Simulation summary

According to DFT (r2SCAN), La$_{2}$Mo$_{2}$C$_{3}$ in C2/m has a quadrupole coupling size (Mo) of 10.2 MHz and a highest NQR line (Mo) of 3.00 MHz.
At the DFT (r2SCAN) level, Ag$_{3}$TaS$_{4}$ in Pmn2$_{1}$ shows a nearest neighbours (Ta–S) of 2.28 Å and a nearest neighbours (Ag–S) of 2.52 Å.
At the DFT (r2SCAN) level, BaZnAlF7 in P21/c shows an elastic constant (C46) of 10.4 GPa.
At the hybrid DFT (HSE06) level, SrIn$_{2}$Se$_{4}$ in Fddd shows a theoretical least direct gap of 2.55 eV and a theoretical band gap with spin-orbit coupling of 2.45 eV.
According to r2SCAN + SOC, MnIn2Cl4 in Pbam has a magnetic anisotropy constant of 0.059 MJ/m³ and a magnetic anisotropy energy of 0.068 meV per magnetic atom.
According to DFT (r2SCAN), 4H-Au in P63/mmc has an absorption of a small sphere in water (400 to 700 nm) of 31 μm²/μm³ and an absorption of a small sphere in water (700 to 1350 nm) of 1.0 μm²/μm³.
According to hybrid DFT (HSE06), Co3O2F4 in P-1 has a theoretical band gap of 2.0 eV.
At the DFT (r2SCAN) level, CoNi$_{2}$ZnN in P4/mmm shows an electrons per atom (filled shells, N 2p) of 4.4 and a band centre from the Fermi level (filled shells, N 2p) of -7.08 eV.
At the DFT (r2SCAN) level, Ba$_{4}$CaMg$_{3}$ in Pmmm (remark: metallic, and in good metals electrons carry most of the heat) shows an electronic thermal conductivity by Wiedemann Franz at 300 K of 9.1 W/(m K), a bulk over shear modulus of 1.76, a longitudinal sound speed of 2.90 km/s, a transverse sound speed of 1.65 km/s, a mean sound speed of 1.84 km/s, a Debye temperature of 154 K and a minimum lattice thermal conductivity of 0.27 W/(m K).
At the DFT (r2SCAN) level, Ta4InSiC2 in P-6m2 shows a permittivity at 633 nm (ε1) of 1.8 and a permittivity at 633 nm (ε2) of 21.
At the DFT (r2SCAN) level, CsLiOsH6 in Cm shows an electron mass (along b) of 0.13 m_e and an electron mass (at 3° from c) of 33 m_e.
According to DFT (r2SCAN), Ir2ZnGa2 in P4/mbm has a nearest neighbours (Ir–Ga) of 2.50 Å and a nearest neighbours (Ir–Zn) of 2.69 Å.